formula & case & functional & remark & lowest-formation-energy charge state across the whole amorphous In$_{3}$GaZn$_{2}$O$_{8}$ band gap [e] \\
\hline
substitutional Sn on an In site near the amorphous Al$_{2}$O$_{3}$/amorphous In$_{3}$GaZn$_{2}$O$_{8}$ interface & 0.0 Å into the amorphous Al2O3 from interface 1, at a site bonded to 5 O & HSE06 & one site in one model; shallow levels aren't counted & 1 \\